Simulation summary

We ran r²SCAN on the (114) surface of Ac3Cu4Si4 (Immm) and found that its E_surf is 1.1 J m⁻².
We ran r²SCAN+rVV10 on the (118) facet of gallium(III) telluride (I-4, no. 82) and found that its E_surf is 0.4 J m⁻².
When the (11-1) facet of Ba1 C3 Sr1 (P21/m, no. 11) is calculated with r²SCAN+rVV10, the E_surf is 0.8 J m⁻².
When the (111) facet of Ga5 In7 Sn3 Zr5 (F222, no. 22) is calculated with LDA, the E_surf is 1.2 J m⁻².
We ran r²SCAN on the (001) facet of Ca1 Hf2 Mg1 O6 (P42/nmc, no. 137) and found that its E_surf is 1.6 J m⁻².
When the (101) facet of Al1 Co1 Ge1 O5 (P-1, no. 2) (spin polarization neglected) is calculated with r²SCAN, the E_surf is 1.4 J m⁻².
When the (10-13) surface of Zr2Ta3C3N (P3m1) is calculated with r²SCAN, the E_surf is 2.0 J m⁻².
We ran r²SCAN on the (21-31) facet of Al6 Ge5 (R-3c, no. 167) and found that its E_surf is 0.8 J m⁻².
We ran r²SCAN on the (10-1) facet of B5 Cd1 O10 Tl1 (P21/c, no. 14) and found that its E_surf is 0.9 J m⁻².
When the (210) facet of B1 Nb1 W2 (P42/n, no. 86) is calculated with r²SCAN, the E_surf is 3.3 J m⁻².
When the (0001) facet of Mg1 O6 Pd1 Te1 (P-31c, no. 163) is calculated with r²SCAN (remark: may be polar), the E_surf is 1.5 J m⁻².
We ran r²SCAN on the (121) surface of SrCaSiO4 (Pnma) and found that its E_surf is 1.0 J m⁻².